When MoZn2YO6 in Pc is calculated with r2SCAN meta-GGA, the total magnetic moment per atom is 0.00 Bohr magnetons per atom.
We ran r²SCAN+U on Tc2VO6 in P42/mnm (remark: the magnetic order is undecided) and found that its total magnetic moment per atom is 0.00 Bohr magnetons per atom.
We ran r2SCAN meta-GGA on K4LiSn2N3 in P31m and found that its total magnetic moment per atom is 0.00 Bohr magnetons per atom.
We ran optB86b-vdW on TlSe-type InTlSe2 and found that its total magnetic moment per atom is 0.00 Bohr magnetons per atom.